Simulation summary

Within DFT (r2SCAN), Pr3ReO7 (Cmcm) is found to have a hole eff. mass (c direction) of 1.7 m_e, an effective hole mass parallel to a of 7.1 m_e and a hole effective mass along the b axis of 11 m_e. Within r2SCAN+rVV10, tetragonal ordered SrSe0.5S0.5 (#123) is found to have a hole effective mass in the ab plane of 0.81 m_e and a hole eff. mass (c direction) of 0.95 m_e. tetragonal Cl4 Co1 Hg1 (#112) was studied in r2SCAN+U+rVV10, where its hole effective mass in the ab plane equals 1.6 m_e and its hole eff. mass (c direction) equals 20 m_e. C2H8N6NiS2 (P21/c) was studied in r2SCAN+rVV10, where its hole effective mass along the b axis equals 5.0 m_e, its effective mass of holes at 6° to the c-axis equals 7.0 m_e and its m_h* (6° from a*) equals 22 m_e. Within DFT (r2SCAN), Li2DyErS4 (P2/m) is found to have an effective mass of holes normal to the (100) plane of 0.45 m_e, a hole effective mass along the b axis of 2.2 m_e and a hole eff. mass (c direction) of 2.2 m_e. Within r2SCAN+rVV10, orthorhombic C3H2F3N (#19) is found to have a hole eff. mass (c direction) of 9.7 m_e, a hole effective mass along the b axis of 23 m_e and an effective hole mass parallel to a of 44 m_e. tetragonal F12 Li1 Na3 Ti2 (#114) was studied in DFT (r2SCAN), where its hole effective mass in the ab plane equals 32 m_e. Within r2SCAN+U, monoclinic Co2 H3 Mo2 Na1 O10 (#12) is found to have a hole effective mass along the b axis of 4.0 m_e and an effective hole mass parallel to a of 4.5 m_e. triclinic Cl1 F8 Sb1 (#2) was studied in r2SCAN+rVV10, where its m*_h (12° off [10−1]) equals 16 m_e and its m*_h (24° off [1−10]) equals 39 m_e. triclinic C12H18N2Zn (#2) was studied in r2SCAN+rVV10, where its hole mass 4° off the (010) normal equals 3.2 m_e, its m*_h (2° off [101]) equals 4.9 m_e and its m*_h (6° off [10−1]) equals 22 m_e. Within DFT (r2SCAN), orthorhombic Cs1 Mo1 O6 P1 (#70) is found to have a hole eff. mass (c direction) of 11 m_e, an effective hole mass parallel to a of 20 m_e and a hole effective mass along the b axis of 46 m_e. Within DFT (r2SCAN), CaSiN2 (Pbca) is found to have a hole effective mass along the b axis of 2.1 m_e, a hole eff. mass (c direction) of 2.4 m_e and an effective hole mass parallel to a of 11 m_e.